r2SCAN+rVV10 gives InGaAs₂(100) [P-4m2] [zincblende (110)] on BN(110) [F-43m] an ideal work of separation of 0.262 J m-2, a minimum interfacial distance of 3.09 Å and an interface dipole (ID) of 0.106 eV.

r2SCAN+rVV10 predicts that P43212 Cu2S(100) on Fd-3m Ge(110), fit 3 has an ideal work of separation of 0.884 J m-2, a minimum interfacial distance of 2.37 Å and an interface dipole (ID) of 0.424 eV.

r2SCAN+rVV10 predicts that ZrAl₃(001) [I4/mmm] on Nb(110) [Im-3m] has an ideal work of separation of 4.29 J m-2, a minimum interfacial distance of 2.74 Å and a contact potential difference Φ(ZrAl₃) − Φ(Nb) of -0.490 eV.

r2SCAN+rVV10 predicts that BiOF(001) [P4/nmm] on Sr₃BiN(100) [Pm-3m] has an ideal work of separation of 0.911 J m-2, a minimum interfacial distance of 2.11 Å and an interface dipole (ID) of 2.07 eV.

r2SCAN+rVV10 predicts that YNiSb(100) [F-43m] on TmOI(001) [P4/nmm] has an ideal work of separation of 0.521 J m-2, a minimum interfacial distance of 2.70 Å and an interface dipole (ID) of 0.525 eV.

r2SCAN+rVV10 gives ZrO₂(111) [Fm-3m] on InSe(0001) [R3m] an ideal work of separation of 0.261 J m-2, a minimum interfacial distance of 3.23 Å and an interface dipole (ID) of 0.00739 eV.

r2SCAN+rVV10 gives Pm-3m SrTiO3(100) on Fm-3m BaO(100) an ideal work of separation of 2.95 J m-2, a minimum interfacial distance of 1.98 Å and an interface dipole (ID) of 2.92 eV.

r2SCAN+rVV10 gives ThTe(111) [Pm-3m] on K₂S(111) [Fm-3m] (remark: this method failed a lab check: work of separation) an ideal work of separation of 0.994 J m-2.

r2SCAN+rVV10 predicts that P63/mmc MoS2(0001) on I4/mmm La2O2Te(103) has an ideal work of separation of 0.455 J m-2, a minimum interfacial distance of 3.01 Å and an interface dipole (ID) of 0.560 eV.

r2SCAN+rVV10 predicts that Ni₃B(010) [Pnma] on GaN(110) [F-43m] (remark: this method failed a lab check: work of separation) has an ideal work of separation of 3.21 J m-2.

r2SCAN+rVV10 gives Imma Zn2SnO4(100) [spinel (110)] on F-43m BP(110) an ideal work of separation of 1.53 J m-2, a minimum interfacial distance of 1.47 Å and an interface dipole (ID) of -0.889 eV.

r2SCAN+rVV10 gives SnO₂(110) [P4₂/mnm] on HfO₂(11-1) [P2₁/c] an ideal work of separation of 2.61 J m-2, a minimum interfacial distance of 2.01 Å and an interface dipole (ID) of 0.458 eV.